## hexagonal zinc (Zn) (space group P63/mmc)
DFT (r2SCAN) results
bulk modulus B0: 69 GPa
experiment: Zn (hcp, P63/mmc): bulk modulus 59.8 GPa

## L21 Co2TiSn, (110) slab
DFT (r2SCAN) results
remark: on (110), nearest to Co
energy barrier for NH3 dissociation from the molecularly adsorbed state (r²SCAN): 0.75 eV
ETS for NH3 dissociation in r2SCAN: -0.37 eV